First-principles data

In₄SbSe₃ in No. 139, (100)-oriented surface, 11.8-Å-thick slab | PBEsol | calculated band gap: 0.00 eV
MgSc3Ir2, (110) film, about 9 Å thick (on the ordered crystal's own axes), with Pt for the outermost Ir | HSE06 | calculated band gap: 0.00 eV
Ba₂CN₂Br₂ in No. 12, (010)-oriented surface, 9.2-Å-thick slab | LDA | calculated band gap: 3.31 eV
ordered PbS₀.₇₅Se₀.₂₅ in No. 11 | BLYP | calculated band gap: 0.49 eV